DFT results

Re-Rh-Pt compound Re2RhPt8 in C2/m, oxygen interstitial by DFT (r2SCAN) -> binding energy of an extra oxygen atom to the host lattice -1.23 eV, relaxation volume of one O interstitial 12.3 Å³, total magnetic moment of the cell with one extra O atom relative to the pristine cell 0.00 Bohr magnetons
defect chalcopyrite CoGa2S4 by hybrid DFT (HSE06) -> calculated electronic band gap 3.05 eV
GdIn3 in Pm-3m by DFT (r2SCAN) -> cell volume per atom 24.8 Å^3/atom
PdV2O6 (palladium vanadium oxide) in P-1 by hybrid DFT (HSE06) -> calculated direct gap Eg^dir 2.25 eV
ZnSnN2 (zinc tin nitride) in Pmc2_1 by DFT (r2SCAN) -> calculated electronic band gap 0.47 eV
GdTe (gadolinium telluride) in Fm-3m by DFT (r2SCAN) -> cell volume per atom 30.2 Å^3/atom
Ti6GaC (titanium gallium carbide) in R-3, dilute Sb solute by DFT (r2SCAN) -> enthalpy of solution of Sb -2.12 eV, ΔH_sol(Sb) at saturation -0.34 eV, ΔV_rel(Sb) 5.5 Å³
CaMo2O4 (calcium molybdenum oxide) in I-4m2, (100)-oriented surface, atoms: as cut, against: InP by DFT (r2SCAN) -> semilocal IP 6.14 eV, electron affinity at the semilocal level 5.49 eV, ΔEc relative to InP without a hybrid functional -1.15 eV, VBO for holes coming from InP (non-hybrid DFT) 0.77 eV, barrier height min(Φe, Φh) from InP at the semi-local DFT level -1.15 eV